DFT results

C3H9ClPb in P21/m by rVV10 => atomic volume 11.6 Å3/atom